{"compound": "SnMgO2", "space_group": "Aem2", "system": "freestanding sheet, 1-layer", "method": "rVV10", "E_vac − E_CBM [eV]": 3.4}
{"compound": "In2GaAsSb2", "space_group": "P3m1", "system": "(11-20) facet, 8.8 Å thick film", "method": "HSE06", "E_vac − E_CBM [eV]": 3.7}
{"compound": "2H-AlP", "system": "(10-10) facet, 10.0 Å thick film", "method": "PBE", "E_vac − E_CBM [eV]": 3.9}
{"compound": "rock-salt PbSe", "space_group": "Fm-3m", "system": "(110) surface, 8.7 Å film", "method": "PBE", "E_vac − E_CBM [eV]": 3.5, "measured": "PbSe (Fm-3m): electron affinity = 4.2 eV"}
{"compound": "TlF", "system": "freestanding sheet", "method": "revPBE", "E_vac − E_CBM [eV]": 1.9}
{"compound": "PbSO3", "space_group": "P21/m", "system": "(010) surface, 10.6 Å film", "method": "LDA", "E_vac − E_CBM [eV]": 3.4}
{"compound": "In5GaTe3Se3", "system": "freestanding sheet", "method": "revPBE", "remark": "doubtful", "E_vac − E_CBM [eV]": 3.8}
{"compound": "B1 SrS", "system": "(1 1 0) facet, 6.4 Å thick film", "method": "PBE", "E_vac − E_CBM [eV]": 2.4}
{"compound": "TiAsI", "space_group": "P3m1", "system": "sheet, 1 layer", "method": "LDA+SOC", "remark": "doubtful", "E_vac − E_CBM [eV]": 5.0}
{"compound": "CdI2-type HfSe2", "system": "freestanding sheet, 4-layer", "method": "PBE+D3(BJ)", "E_vac − E_CBM [eV]": 5.1}
{"compound": "Al2PAs", "space_group": "R3m", "system": "(11-20) facet, 9.9 Å thick film", "method": "HSEsol", "E_vac − E_CBM [eV]": 4.5}
{"compound": "Sn3Se4S2", "system": "freestanding sheet", "method": "r2SCAN+D3(BJ)", "E_vac − E_CBM [eV]": 5.2}
{"compound": "cubic AlN", "space_group": "F-43m", "system": "(1 1 0) facet, 10.8 Å thick film", "method": "PBE", "E_vac − E_CBM [eV]": 3.0, "measured": "AlN (wurtzite, P63mc): electron affinity = 1.9 eV (298 K)"}
{"compound": "GaAlSbBi", "space_group": "R3m", "system": "(11-20) facet, 9.0 Å thick film", "method": "PBEsol", "E_vac − E_CBM [eV]": 3.9}
{"compound": "o-HfO2", "space_group": "Pca2_1", "system": "(0 1 0) facet, 10.0 Å thick film", "method": "r2SCAN", "E_vac − E_CBM [eV]": 3.3, "measured": "HfO2 (phase not stated): electron affinity = 2.5 eV"}
{"compound": "AlGa5Te3Se3", "system": "freestanding sheet", "method": "PBEsol+D3(BJ)", "remark": "doubtful", "E_vac − E_CBM [eV]": 3.6}
{"compound": "AlBN2", "space_group": "P3m1", "system": "(11-20) facet, 5.7 Å thick film", "method": "PW91", "E_vac − E_CBM [eV]": 2.7}
{"compound": "rock-salt TlBr", "space_group": "Fm-3m", "system": "(0 0 1) facet, 10.2 Å thick film", "method": "r2SCAN+SOC", "E_vac − E_CBM [eV]": 3.1}
{"compound": "NiTeSe", "space_group": "P3m1", "system": "(11-20) facet, 3.7 Å thick film", "method": "PBEsol", "E_vac − E_CBM [eV]": 4.3}
{"compound": "GaAlN2", "space_group": "Pmn21", "system": "(100) surface, 7.9 Å film", "method": "PBEsol", "E_vac − E_CBM [eV]": 3.6}
{"compound": "Ge2SbBiSe5", "space_group": "P3m1", "system": "freestanding sheet, 1-layer", "method": "rev-vdW-DF2", "remark": "doubtful", "E_vac − E_CBM [eV]": 4.9}
{"compound": "CuInSe2", "space_group": "Pmn21", "system": "(100) surface, 6.2 Å film", "method": "PBE+D3", "E_vac − E_CBM [eV]": 4.1, "measured": "CuInSe2 (I-42d): electron affinity = 4.58 eV"}
{"compound": "ZrTiO4", "space_group": "Pc", "system": "(010) surface, 10.0 Å film", "method": "PBE", "E_vac − E_CBM [eV]": 4.2}
{"compound": "InGa2Sb3", "space_group": "I-4m2", "system": "(1 0 0) facet, 8.7 Å thick film", "method": "LDA", "E_vac − E_CBM [eV]": 4.2}
{"compound": "rucklidgeite (PbBi2Te4)", "space_group": "R-3m", "system": "sheet, 2 layers", "method": "r2SCAN+rVV10", "E_vac − E_CBM [eV]": 4.3}
{"compound": "La2CdSnO6", "space_group": "P2_1/c", "system": "(0 0 1) facet, 9.0 Å thick film", "method": "PBE0@PBE", "E_vac − E_CBM [eV]": 3.0}
{"compound": "β-GaSe", "system": "freestanding sheet, 1-layer", "method": "r2SCAN+D3(BJ)", "E_vac − E_CBM [eV]": 3.5, "measured": "GaSe (phase not stated): electron affinity = 3.35 eV"}
{"compound": "WMo3SSe7", "space_group": "Cm", "system": "freestanding sheet, 1-layer", "method": "PBE", "remark": "doubtful", "E_vac − E_CBM [eV]": 3.9}
{"compound": "InAlAsSb", "space_group": "R3m", "system": "(11-20) surface, 6.6 Å film", "method": "PBE", "E_vac − E_CBM [eV]": 4.6}
{"compound": "AuHO2", "space_group": "Pmn21", "system": "sheet, 1 layer", "method": "LDA", "remark": "doubtful", "E_vac − E_CBM [eV]": 5.6}
{"compound": "GeO2", "space_group": "Pa-3", "system": "(0 0 1) facet, 9.5 Å thick film", "method": "r2SCAN", "E_vac − E_CBM [eV]": 5.4}
{"compound": "Al2CO", "space_group": "P-6m2", "system": "(11-20) facet, 8.6 Å thick film", "method": "PBEsol", "E_vac − E_CBM [eV]": 2.9}